1. monoclinic InGaZnO4 (space group No. 10), nitrogen-for-oxygen substitution, Ga and Zn ordered in rows, charge +1, spin 1, on the O site with 2 Ga and 2 Zn at a mean 1.99 Å, about Cs symmetry, nucleus: Zn with 3 O at 1.95 to 1.97 Å and 1 N at 2.04 Å, 2.04 Å from the atom with the most spin, mean of 2 alike: HSE06 hybrid DFT (remark: this charge is never the stable one; the isotropic part lacks core polarization) isotropic ⁶⁷Zn hyperfine coupling a -17.6 MHz, axial ⁶⁷Zn hyperfine coupling b (A∥ = a + 2b) 4.00 MHz
2. a-HfO2 (6.7 OH/nm²), reaction [C2H3O2]* + HfCp(NMe2)3 → NMe2* + [C2H3O2]Hf(C5H5)(NMe2)2* (HfCp(NMe2)3 = (cyclopentadienyl)tris(dimethylamido)hafnium) at a full inhibitor layer of acetic acid (bound by AcOH + OH* → C2H3O2* + H2O; 6.7 per nm²), less one molecule per cell,, 1.19 nm² surface unit cell, gas-phase pressure of 10 Pa: transition-state theory on optB88-vdW//r2SCAN+rVV10 (remark: not checked against measurements; one patch of a glass that a learned potential made; the product can fall back, so it assumes a further step that takes 1 s; with estimated vibrations) log10 of the net rate per site in s⁻¹, ignoring competing reactions (150 °C) -32.5, log10 of the net rate per site in s⁻¹, ignoring competing reactions (250 °C) -30.1, log10 of the net rate per site in s⁻¹, ignoring competing reactions (350 °C) -28.5
3. MFM capacitor at 0 V (ferroelectric: tetragonal P4mm BaTiO3 (001), both electrodes: Ag (001)), 17 cation planes thick, ending in TiO2, fcc Ag strained to fit the film, abrupt single-domain model, at the interface that the polarization points toward: r2SCAN+rVV10 (remark: not checked against measurements) areal density of contacts from the film's O to the electrode's Ag 12.7 per nm², shortest length of contacts from the film's O to the electrode's Ag 2.36 Å, mean length of contacts from the film's O to the electrode's Ag 2.36 Å, areal density of contacts from the film's Ti to the electrode's Ag 25.4 per nm², shortest length of contacts from the film's Ti to the electrode's Ag 3.19 Å, mean length of contacts from the film's Ti to the electrode's Ag 3.19 Å
4. polar orthorhombic (Pca21) Hf0.5Zr0.5O2 with Gd on 6.25% of the cation sites and compensating vacancies on 1.56% of the O sites, (001) film at 0% biaxial strain, one quasi-random Hf15Zr15Gd2O63 cell: r2SCAN+rVV10 density 8.206 g/cm³, effective polar phonon frequency 301 cm-1
5. amorphous In-Ga-Zn oxide (In:Ga:Zn = 3:1:2), In atom (neighbours O at 2.08, 2.09, 2.09, 2.19 and 2.26 Å; nearest metal In at 3.14 Å; 4.9 Å from the defect) at an O vacancy (charge +1; the missing O was bonded to 2 In and 1 Ga; nearest metals Ga at 1.7 Å, In at 2.1 Å, In at 2.4 Å, Ga at 3.4 Å and Zn at 3.5 Å): LAK on r2SCAN geometries (remark: not checked against measurements; a learned potential made the glass; the isotropic part lacks core polarization; this form is never the stable one in HSE06) isotropic ¹¹⁵In hyperfine coupling 118 MHz, principal ¹¹⁵In hyperfine value (smallest in size) 114 MHz, principal ¹¹⁵In hyperfine value (middle in size) 114 MHz, principal ¹¹⁵In hyperfine value (largest in size) 128 MHz
6. +2 charge state of a peroxide created by self-trapping of holes in a-In-Ga-O (In-to-Ga ratio of 1 to 2), located within a few Å of an O atom contributing to the VBM, whose bonds were originally 1.80 Å to Ga and 2.13 and 2.20 Å to In, ε_F at the CBM, relative to the defect-free host: HISS (remark: a learned potential made the glass; not checked against measurements, and a related check on crystals missed; one site in one model) formation energy (charge +2) 4.40 eV
7. sapphire (Al2O3), complex formed by a magnesium-for-aluminum substitution and hydrogen in an interstitial position, charge +1, spin 1/2, about C1 symmetry, nucleus: O with 4 Al at 1.87 to 2.03 Å, 2.46 Å from the atom with the most spin: HSE06 hybrid DFT (remark: this charge is never the stable one) isotropic ¹⁷O hyperfine coupling a -19.6 MHz, axial ¹⁷O hyperfine coupling b (A∥ = a + 2b) -22.4 MHz, quadrupole coupling eQVzz/h of ¹⁷O -0.95 MHz, field-gradient asymmetry η 0.79, net spin on the atom (in its Voronoi cell) 0.127 electrons, net s spin on the atom (in its PAW sphere) 0.003 electrons
8. reaction Ti(CH3CH(CH3)O)4(NH)* → Ti(CH3CH(CH3)OH)(CH3CH(CH3)O)3N* on N/Ti-terminated TiN(100): r2SCAN+rVV10//rev-vdW-DF2 (remark: this method puts whole depositions too far uphill) reaction energy (each species adsorbed separately) 1.24 eV
9. CoBr(CO)⁻ + CO⁺ ion-pair channel of gas-phase CoBr(CO)2 under electron impact: PBE0-D3(BJ)//ωB97X-D3(BJ) (remark: not checked against measurements) thermochemical threshold energy at 0 K 13.30 eV
10. gaseous CaI2, name: calcium diiodide: ωB97M-V//ωB97X-D3(BJ) I 5p share of the orbital emptied by vertical ionization 98 %, root-mean-square radius of the orbital emptied by vertical ionization 2.2 Å
11. low quartz (SiO2), carbon-for-silicon substitution, charge -1, spin 1/2, about C1 symmetry, nucleus: Si with 4 O at 1.61 to 1.63 Å, 2.65 Å from the atom with the most spin: DD-PBE0 on HSE06 geometries (remark: this charge is never the stable one) net spin on the atom (in its Voronoi cell) 0.004 electrons
12. aqueous-phase attack of the HF2⁻ ion that cleaves the Si–N bond of Si(OH)3-NHSi(OH)3 (a cluster representing silicon nitride), associative attack at 1 molar etchant, with 3 more water molecules included explicitly: PBE0-D3(BJ)/SMD//B3LYP-D4 (remark: this method missed its lab check; ωB97M-V's Si-N barriers are far below those from measured etch rates) Gibbs energy barrier at 25 °C (largest rise from the reactants or any minimum reached first) 48.0 kJ/mol, log10 of the Eyring rate per bond in s⁻¹ (25 °C, 1 mol/L of etchant) 4.4